Simulation summary

At the LAK on r2SCAN geometries level, a Ga atom (bonded to 5 O; 2.40 Å from the defect) at interstitial H (charge +1; as a hydroxyl; nearest metals Ga at 2.4 Å, Zn at 2.5 Å, Zn at 2.6 Å, Zn at 2.8 Å and Ga at 2.9 Å) in amorphous Ga-Zn oxide (Ga:Zn = 1:2) (remark: such values missed their lab check; a learned potential made the glass; includes a lasting rearrangement of the glass) shows a ⁷¹Ga C_Q of -12.7 MHz.

At the HSE06 on r2SCAN geometries level, a Ga atom (bonded to 4 O at 1.82 to 1.89 Å) (the lower in coupling of 2 such) in amorphous In-Ga-Zn-O (In:Ga:Zn = 4:1:1) (defect-free, quenched sample 7) (remark: such values missed their lab check; a learned potential made the glass) shows a ⁷¹Ga C_Q of 12.2 MHz.

According to LAK on r2SCAN geometries, a Ga atom (bonded to 4 O; 3.41 Å from the defect) at an O vacancy holding two H (charge +2; as one H on metal and a hydroxyl; the missing O was bonded to 2 Ga and 1 Zn; nearest metals Zn at 1.7 Å, Ga at 1.8 Å, Ga at 3.1 Å, Ga at 3.3 Å and Ga at 3.3 Å) in amorphous ternary oxide containing gallium and zinc in a mole ratio of 2 to 1 (remark: such values missed their lab check; a learned potential made the glass; includes a lasting rearrangement of the glass) has a ⁷¹Ga C_Q of 16.6 MHz.

At the LAK on r2SCAN geometries level, a Ga atom (neighbours O at 1.83, 1.83 and 1.84 Å; H at 1.68 Å; nearest metal Ga at 3.00 Å; 1.68 Å from the defect) at an O vacancy holding two H (charge +2; as one H on metal and a hydroxyl; the missing O was bonded to 3 Ga; nearest metals Ga at 2.0 Å, Ga at 2.1 Å, Ga at 2.3 Å, Ga at 2.8 Å and Ga at 3.1 Å) in amorphous ternary oxide containing indium and gallium in a mole ratio of 1 to 2 (remark: such values missed their lab check; a learned potential made the glass) shows a ⁷¹Ga C_Q of -12.5 MHz and a quadrupolar asymmetry parameter η_Q of 0.77.